DFT results

[DFT (r2SCAN)] amorphous InGaZnO4 with a low mass density of 5.24 g cm⁻³, In atom (bonded to 5 O at 2.10 to 2.19 Å), non-defective cell, melt-quench realization 8 (remark: such values missed their lab check, which had only other elements; a learned potential made the glass): ¹¹⁵In quadrupolar coupling constant C_Q = 337 MHz, EFG tensor asymmetry = 0.34
[r²SCAN ΔSCF on r²SCAN+rVV10 geometries] hydroxylated α-cristobalite SiO2(101) (single silanols, 4.9 OH/nm²), O atom (in C9H24HfN3O3; bonded to H and O) of the adsorbed product of the step O-Hf(NEtMe)3* + O3 → O-Hf(NEtMe)2(NMeCHMe-OOOH)* (earlier: Hf(NEtMe)4 binds at O-H and loses NEtMe as HNEtMe), at a coverage of 0.61/nm² (remark: its lab check passed, but had no case like this; the product may have lower forms): initial-state contribution to the O 1s core-level shift relative to the substrate peak = 2.08 eV